Crystal  Space group  System  Method  Result
Sc5S2  C2/c  (001) surface, 6.2 Å film  MACE-MPA-0 (machine-learned potential)  E_surf 1.1 J/m2
CaBiO2Cl(0 1 0)  P21/m  8.2 Å thick film  vdW-DF3-opt1  ionization potential 6.1 eV